Formula, Space group, System, Theory, Result
TiO2, "P42/nmc, tetragonal", using the HfO2 cell parameters, PET-MAD-S 1.6+D3(BJ) (machine-learned potential), lowest optical phonon at the zone centre (negative if imaginary) -146.3 cm⁻¹
Ba2Mn3Ir, "Ama2, orthorhombic", -, GGA-PBE, lattice constant a 8.822 Å; lattice constant b 10.79 Å; lattice constant c 6.074 Å
Be12Pt, "I4/mmm, tetragonal", -, PET-OMat-S (machine-learned potential), shear modulus (Hill average) 55.38 GPa; Young's modulus (Hill average) 145.7 GPa; elastic constant C11 298.5 GPa; elastic constant C12 65.58 GPa; elastic constant C13 43.37 GPa; elastic constant C33 284.0 GPa
WRu3, "Pm-3m, cubic", using the NbRu3 cell parameters, MACE-MPA-0 (machine-learned potential), bulk modulus 274 GPa